According to DD-PBE0 on HSE06 geometries, the Zr_Al-Zr_Al associate in aluminum nitride (charge +1, spin 1/2, about Cs symmetry, nucleus: Al with 4 N at 1.86 to 1.91 Å, 3.11 Å from the atom with the most spin) (remark: the isotropic part lacks core polarization) has an isotropic component of the aluminum-27 hyperfine interaction of -5.35 MHz and a ²⁷Al anisotropic hyperfine constant b (A∥ = a + 2b) of 2.98 MHz.

According to HSE06 hybrid DFT, the N_O-Cu_i associate in sapphire (alumina) (charge +2, spin 1, about C1 symmetry, nucleus: Al with 5 O at 1.81 to 2.03 Å, 1 N at 1.95 Å and 1 Cu at 2.26 Å, 2.26 Å from the atom with the most spin) (remark: the isotropic part lacks core polarization) has an isotropic component of the aluminum-27 hyperfine interaction of -6.87 MHz and a ²⁷Al anisotropic hyperfine constant b (A∥ = a + 2b) of 0.90 MHz.